Computed values

Calculations on GaIn3Te2Se2 [#6] with HSE06+D3 yield a mixing enthalpy with respect to R3m In3GaSe4 and R3m In3GaTe4 of 9.913 meV atom⁻¹.